At the r2SCAN+rVV10 level, oxygen at an interstitial site (Oᵢ) in orthorhombic antimony selenide (space group Pnma) shows a distance from the O atom to its nearest neighbour, Se (charge +2) of 1.85 Å, a distance from the O atom to its nearest neighbour, Se (charge 0) of 1.82 Å and a distance from the O atom to its nearest neighbour, Sb (charge -2) of 2.12 Å. According to ωB97M-V/SMD//B3LYP-D4, Si–O bond hydrolysis of Si(OH)₃-OH in water (2 further explicit waters, in pure water, associative path) (remark: this method missed its lab check; the change with temperature is unreliable) has a Gibbs energy barrier at 80 °C (largest rise from the reactants or any minimum reached first) of 108.7 kJ/mol, a log10 of the Eyring rate per bond in s⁻¹ (80 °C, in pure water) of -3.2, a Gibbs energy barrier at 160 °C (largest rise from the reactants or any minimum reached first) of 124.4 kJ/mol and a log10 of the Eyring rate per bond in s⁻¹ (160 °C, in pure water) of -2.0. According to transition-state theory with Eckart tunneling on CCSD(T)//ωB97X-D3(BJ), the metathesis reaction WOF₄ + BCl₃ → WOClF₃ + BCl₂F in the gas phase (remark: not checked against measurements; its basis overbinds saddles with such heavy atoms, so the barrier is probably too low) has a log10 of the rate constant in cm³ molecule⁻¹ s⁻¹ (100 °C, high-pressure limit) of -17.0, a log10 of the rate constant in cm³ molecule⁻¹ s⁻¹ (200 °C, high-pressure limit) of -16.5, a log10 of the rate constant in cm³ molecule⁻¹ s⁻¹ (300 °C, high-pressure limit) of -16.2 and a log10 of the rate constant in cm³ molecule⁻¹ s⁻¹ (400 °C, high-pressure limit) of -15.9. According to r²SCAN, the 11 O atoms (those within 4 Å of the defect) at interstitial H (charge -1; as H on metal; nearest metals Ga at 1.6 Å, Ga at 2.3 Å, Ga at 2.8 Å, Ga at 2.9 Å and Zn at 3.0 Å) in amorphous ternary oxide containing gallium and zinc in a mole ratio of 5 to 1 (remark: not checked against measurements; a learned potential made the glass; usually not the lowest form at this charge; without the cell's charged background, about 0.2 eV higher per unit of positive charge) has a mean initial-state O 1s binding-energy shift (relative to the same atoms without the defect) of -0.28 eV.